Simulation summary

PBE run on Hf₂TaSi₃C₆ (P3m1, No. 156) (remark: doubtful: it includes the strain energy of another functional's geometry) finished: heat of formation = -0.07 eV/atom
PBEsol run on NaLaTi2O6 (I-42m), at 2 GPa (remark: doubtful) finished: hole effective mass (harmonic mean over directions) = 1.956 m_e